Calculated properties

According to HSE06 on r²SCAN geometries, the 90° Shockley partial in ZnS (space group F-43m) (Burgers vector 1/6⟨112⟩, line along ⟨110⟩, glide plane (111), core structure: glide set, unreconstructed, dipole array with cores 18 Å apart) (remark: the same calculation in r2SCAN missed its lab check) has an average excess core energy per unit length of the S and Zn cores over the most stable r2SCAN structure of 0.007 eV/Å.